Calculated properties

Boltzmann equation in r²SCAN run on triclinic LuMoO4 (P-1, #2), temperature: 300 finished: r2SCAN direction-averaged lattice thermal conductivity κL at 300 K = 7.75 W/m·K, lowest directional κL at 300 K (r2SCAN, phonon BTE) = 5.56 W/m·K, ratio of largest to smallest principal lattice thermal conductivity at 300 K from the phonon Boltzmann equation at the r²SCAN level = 1.76, average relative linewidth ⟨Γ/ω⟩ at 300 K from the r2SCAN phonon Boltzmann equation = 1.60 %, wave-like tunneling fraction of the lattice thermal conductivity at 300 K from the Boltzmann transport equation with r2SCAN = 3.18 %
Boltzmann equation in r²SCAN run on rhombohedral Li2ZnMnF6 (R3, #146), temperature: 300 (remark: without scattering by spins) finished: r2SCAN direction-averaged lattice thermal conductivity κL at 300 K = 2.72 W/m·K, lowest directional κL at 300 K (r2SCAN, phonon BTE) = 2.69 W/m·K, ratio of largest to smallest principal lattice thermal conductivity at 300 K from the phonon Boltzmann equation at the r²SCAN level = 1.03
Boltzmann equation in r²SCAN run on monoclinic AgGaTeSe (Cc, #9), temperature: 300 finished: r2SCAN direction-averaged lattice thermal conductivity κL at 300 K = 1.09 W/m·K, lowest directional κL at 300 K (r2SCAN, phonon BTE) = 1.03 W/m·K, ratio of largest to smallest principal lattice thermal conductivity at 300 K from the phonon Boltzmann equation at the r²SCAN level = 1.10, average relative linewidth ⟨Γ/ω⟩ at 300 K from the r2SCAN phonon Boltzmann equation = 4.12 %, wave-like tunneling fraction of the lattice thermal conductivity at 300 K from the Boltzmann transport equation with r2SCAN = 8.72 %
Boltzmann equation in r²SCAN run on monoclinic Gd3As2Te (C2/m, #12), temperature: 300 (remark: without scattering by electrons or spins; metallic, and in good metals electrons carry most of the heat; the lattice part leaves out scattering by electrons, so may be too high) finished: r2SCAN direction-averaged lattice thermal conductivity κL at 300 K = 9.25 W/m·K, lowest directional κL at 300 K (r2SCAN, phonon BTE) = 8.62 W/m·K, ratio of largest to smallest principal lattice thermal conductivity at 300 K from the phonon Boltzmann equation at the r²SCAN level = 1.15
Boltzmann equation in r²SCAN run on monoclinic ZnSiAsP (Cc, #9), temperature: 300 finished: r2SCAN direction-averaged lattice thermal conductivity κL at 300 K = 22.49 W/m·K, lowest directional κL at 300 K (r2SCAN, phonon BTE) = 20.77 W/m·K, ratio of largest to smallest principal lattice thermal conductivity at 300 K from the phonon Boltzmann equation at the r²SCAN level = 1.20, average relative linewidth ⟨Γ/ω⟩ at 300 K from the r2SCAN phonon Boltzmann equation = 0.70 %, wave-like tunneling fraction of the lattice thermal conductivity at 300 K from the Boltzmann transport equation with r2SCAN = 0.29 %
Boltzmann equation in r²SCAN run on orthorhombic Mg2ZnS3 (Cmc21, #36), temperature: 300 finished: r2SCAN direction-averaged lattice thermal conductivity κL at 300 K = 14.1 W/m·K, lowest directional κL at 300 K (r2SCAN, phonon BTE) = 12.75 W/m·K, ratio of largest to smallest principal lattice thermal conductivity at 300 K from the phonon Boltzmann equation at the r²SCAN level = 1.25, average relative linewidth ⟨Γ/ω⟩ at 300 K from the r2SCAN phonon Boltzmann equation = 0.87 %, wave-like tunneling fraction of the lattice thermal conductivity at 300 K from the Boltzmann transport equation with r2SCAN = 1.18 %
Boltzmann equation in r²SCAN run on Y2ZrO5 (Cmcm), temperature: 300 finished: r2SCAN direction-averaged lattice thermal conductivity κL at 300 K = 11.29 W/m·K, lowest directional κL at 300 K (r2SCAN, phonon BTE) = 8.60 W/m·K, ratio of largest to smallest principal lattice thermal conductivity at 300 K from the phonon Boltzmann equation at the r²SCAN level = 1.57, average relative linewidth ⟨Γ/ω⟩ at 300 K from the r2SCAN phonon Boltzmann equation = 1.78 %, wave-like tunneling fraction of the lattice thermal conductivity at 300 K from the Boltzmann transport equation with r2SCAN = 3.84 %
Boltzmann equation in r²SCAN run on orthorhombic CdAsP (Pna21, #33), temperature: 300 finished: r2SCAN direction-averaged lattice thermal conductivity κL at 300 K = 6.15 W/m·K, lowest directional κL at 300 K (r2SCAN, phonon BTE) = 5.44 W/m·K, ratio of largest to smallest principal lattice thermal conductivity at 300 K from the phonon Boltzmann equation at the r²SCAN level = 1.20, average relative linewidth ⟨Γ/ω⟩ at 300 K from the r2SCAN phonon Boltzmann equation = 1.28 %, wave-like tunneling fraction of the lattice thermal conductivity at 300 K from the Boltzmann transport equation with r2SCAN = 0.94 %
Boltzmann equation in r²SCAN run on orthorhombic Zn3SeS2 (Imm2, #44), temperature: 300 finished: r2SCAN direction-averaged lattice thermal conductivity κL at 300 K = 20.48 W/m·K, lowest directional κL at 300 K (r2SCAN, phonon BTE) = 19.31 W/m·K, ratio of largest to smallest principal lattice thermal conductivity at 300 K from the phonon Boltzmann equation at the r²SCAN level = 1.12, average relative linewidth ⟨Γ/ω⟩ at 300 K from the r2SCAN phonon Boltzmann equation = 1.45 %, wave-like tunneling fraction of the lattice thermal conductivity at 300 K from the Boltzmann transport equation with r2SCAN = 0.75 %
Boltzmann equation in r²SCAN run on monoclinic Y3GaS2 (C2/m, #12), temperature: 300 (remark: without scattering by electrons; metallic, and in good metals electrons carry most of the heat; the lattice part leaves out scattering by electrons, so may be too high) finished: r2SCAN direction-averaged lattice thermal conductivity κL at 300 K = 7.9 W/m·K, lowest directional κL at 300 K (r2SCAN, phonon BTE) = 6.81 W/m·K, ratio of largest to smallest principal lattice thermal conductivity at 300 K from the phonon Boltzmann equation at the r²SCAN level = 1.31
Boltzmann equation in r²SCAN run on monoclinic Ba2ZnTeO6 (C2/m, #12), temperature: 300 finished: r2SCAN direction-averaged lattice thermal conductivity κL at 300 K = 1.3 W/m·K, lowest directional κL at 300 K (r2SCAN, phonon BTE) = 1.16 W/m·K, ratio of largest to smallest principal lattice thermal conductivity at 300 K from the phonon Boltzmann equation at the r²SCAN level = 1.23, average relative linewidth ⟨Γ/ω⟩ at 300 K from the r2SCAN phonon Boltzmann equation = 5.28 %, wave-like tunneling fraction of the lattice thermal conductivity at 300 K from the Boltzmann transport equation with r2SCAN = 32.51 %
Boltzmann equation in r²SCAN run on monoclinic CdAl4Sb4S (Cm, #8), temperature: 300 finished: r2SCAN direction-averaged lattice thermal conductivity κL at 300 K = 7.72 W/m·K, lowest directional κL at 300 K (r2SCAN, phonon BTE) = 6.32 W/m·K, ratio of largest to smallest principal lattice thermal conductivity at 300 K from the phonon Boltzmann equation at the r²SCAN level = 1.56, average relative linewidth ⟨Γ/ω⟩ at 300 K from the r2SCAN phonon Boltzmann equation = 0.74 %, wave-like tunneling fraction of the lattice thermal conductivity at 300 K from the Boltzmann transport equation with r2SCAN = 0.61 %